First-principles data

Formula; Symmetry; System; Theory; Remark; E_bind for S(O)[+2] + W(Hf)[+2] → (S(O)-W(Hf))[+4] (positive if bound) [eV]; E_bind for S(O)[0] + W(Hf)[+2] → (S(O)-W(Hf))[+2] (positive if bound) [eV]; E_bind for S(O)[0] + W(Hf)[+1] → (S(O)-W(Hf))[+1] (positive if bound) [eV]; E_bind for S(O)[0] + W(Hf)[0] → (S(O)-W(Hf))[0] (positive if bound) [eV]; E_bind for S(O)[0] + W(Hf)[−1] → (S(O)-W(Hf))[−1] (positive if bound) [eV]
monoclinic HfO2; P21/c; S on O's site next to W on Hf's site; hybrid DFT (HSE06); a level of S_O–W_Hf may be missing; -0.67; 0.39; 0.43; 0.65; 1.08